Compound; Space group; Case; Method; Result
In2Te3; -; free-standing 2D crystal, -2% in-plane biaxial strain; SevenNet-l3i5 (machine-learned potential); "energy difference ΔE with respect to the unstrained lattice 4.260 meV atom⁻¹; average in-plane stress σ_2D (+ tensile, − compressive) -1.088 N/m"
AlGa4InP6; R3; under biaxial strain of +2% in the (0001) plane, other dimensions fixed; MACE-MPA-0 (machine-learned potential); "energy difference ΔE with respect to the unstrained lattice 10.00 meV atom⁻¹; mean biaxial stress (tension positive) 3.504 GPa"
trigonal Te; -; ε_[1-100] = -1.6%, uniaxial; GGA-PBEsol; "energy difference ΔE with respect to the unstrained lattice 0.878 meV atom⁻¹; uniaxial stress (+ tensile, − compressive) -0.529 GPa"
Ge8Mo3Ti; Pm; ε_[100] = -1%, uniaxial; PET-OMAD-S (machine-learned potential); "energy difference ΔE with respect to the unstrained lattice 0.991 meV atom⁻¹; uniaxial stress (+ tensile, − compressive) -2.029 GPa"
rocksalt AgCl; Fm-3m; sheared by +3% between the [001] and [110] axes; GGA-PBE; "energy difference ΔE with respect to the unstrained lattice 0.426 meV atom⁻¹; shearing stress 0.183 GPa"
O2Zr; P42/nmc; ε_[001] = +2%, uniaxial; PW91; "energy difference ΔE with respect to the unstrained lattice 3.016 meV atom⁻¹; uniaxial stress (+ tensile, − compressive) 4.451 GPa"
ordered MgTe0.25Se0.75; R3m; under biaxial strain of -3% in the (0001) plane, other dimensions fixed; RPBE; "energy difference ΔE with respect to the unstrained lattice 16.29 meV atom⁻¹; mean biaxial stress (tension positive) -3.096 GPa"
ordered In0.25Ga0.25Al0.5As0.25P0.5Sb0.25; Pm; sheared by +1.5% between the [001] and [010] axes; GGA-PBEsol; "energy difference ΔE with respect to the unstrained lattice 0.474 meV atom⁻¹; shearing stress 0.419 GPa"
BGaP2; P-4m2; under biaxial strain of -3% in the (001) plane, other dimensions fixed; PET-MAD-S 1.6 (machine-learned potential); "energy difference ΔE with respect to the unstrained lattice 25.38 meV atom⁻¹; mean biaxial stress (tension positive) -9.295 GPa"
As2Ga7P4Sb; R3m; ε_[0001] = -1.5%, uniaxial; GGA-PBE; "energy difference ΔE with respect to the unstrained lattice 2.208 meV atom⁻¹; uniaxial stress (+ tensile, − compressive) -1.944 GPa"
wurtzite Si0.5Ge0.5; P63mc; (0001) in-plane biaxial strain of -0.8%; GGA-PBEsol; "energy difference ΔE with respect to the unstrained lattice 1.830 meV atom⁻¹; mean biaxial stress (tension positive) -1.688 GPa"
Al2Ni3Pt3; Pmmm; (001) in-plane biaxial strain of +1.6%; PET-OMat-S (machine-learned potential); "energy difference ΔE with respect to the unstrained lattice 4.812 meV atom⁻¹; mean biaxial stress (tension positive) 3.531 GPa"
BiSb3Se4Te2; Pm; (001) in-plane biaxial strain of +1.5%; MACE-MPA-0+D3(BJ) (machine-learned potential); "energy difference ΔE with respect to the unstrained lattice 2.396 meV atom⁻¹; mean biaxial stress (tension positive) 0.890 GPa"
In3AlN4; C2/m; +2% uniaxial strain along [001]; PET-OMAD-S (machine-learned potential); "energy difference ΔE with respect to the unstrained lattice 2.572 meV atom⁻¹; uniaxial stress (+ tensile, − compressive) 3.444 GPa"
ordered W0.5Mo0.5Se2; Pmmn; ε_[010] = -1%, uniaxial; MACE-MPA-0+D3(BJ) (machine-learned potential); "energy difference ΔE with respect to the unstrained lattice 0.498 meV atom⁻¹; uniaxial stress (+ tensile, − compressive) -0.781 GPa"
Br10K3ORe2; I4/mmm; ε_[001] = -3%, uniaxial; MACE-MPA-0 (machine-learned potential); "energy difference ΔE with respect to the unstrained lattice 1.005 meV atom⁻¹; uniaxial stress (+ tensile, − compressive) -0.291 GPa"
In3N8V3; P-6; (0001) in-plane biaxial strain of -1.6%; GGA-PBE; "energy difference ΔE with respect to the unstrained lattice 4.688 meV atom⁻¹; mean biaxial stress (tension positive) -2.880 GPa"
Ge2O6SnZr; R3m; (10-10) in-plane biaxial strain of +2%; LAK; "energy difference ΔE with respect to the unstrained lattice 5.755 meV atom⁻¹; mean biaxial stress (tension positive) 3.468 GPa"
AsGaIn5P2Sb3; Pm; sheared by +5.4% between the [010] and [001] axes; GGA-PBEsol; "energy difference ΔE with respect to the unstrained lattice 5.661 meV atom⁻¹; shearing stress 1.153 GPa"
Co9MoTa2; R3m; (0001) in-plane biaxial strain of +1.6%; MACE-MPA-0 (machine-learned potential); "energy difference ΔE with respect to the unstrained lattice 8.618 meV atom⁻¹; mean biaxial stress (tension positive) 6.994 GPa"
N2O3Rb2SSe2; Pm; (001) in-plane biaxial strain of +0.8%; GGA-PBEsol; "energy difference ΔE with respect to the unstrained lattice -0.003 meV atom⁻¹; mean biaxial stress (tension positive) 0.145 GPa"
SSeSn; -; free-standing 2D crystal, +1% in-plane biaxial strain; PET-OMAD-S (machine-learned potential); "energy difference ΔE with respect to the unstrained lattice 1.988 meV atom⁻¹; average in-plane stress σ_2D (+ tensile, − compressive) 0.774 N/m"
ordered W0.75Mo0.25O3; Pmm2; ε_[010] = -1.5%, uniaxial; r²SCAN; "energy difference ΔE with respect to the unstrained lattice 2.281 meV atom⁻¹; uniaxial stress (+ tensile, − compressive) -3.461 GPa"
Ba2Bi2O2Se3; C2/m; [010] axis strained by +1.5%, remaining dimensions unchanged; PET-MAD-S 1.6 (machine-learned potential); "energy difference ΔE with respect to the unstrained lattice 1.521 meV atom⁻¹; uniaxial stress (+ tensile, − compressive) 1.188 GPa"